We ran EAM (force field) on CoPt₅Ni₄ [P4/mmm] and found that its volume is 12.7 Å³/atom.